DFT results

gaseous Al(OH2), name: aquaaluminium
functional: ωB97M-V//ωB97X-D3(BJ)
Al-centred 3p character of the orbital holding the additional electron in the structurally rearranged anion: 42 %
Al-centred 3s character of the orbital holding the additional electron in the structurally rearranged anion: 34 %
H-centred 1s character of the orbital holding the additional electron in the structurally rearranged anion: 12 %
O-centred 2p character of the orbital holding the additional electron in the structurally rearranged anion: 6 %
excess-electron MO character beyond the occupied free-atom AO shells in the rearranged anion: 6 %
√⟨r²⟩ for the orbital holding the added electron in the rearranged anion: 2.1 Å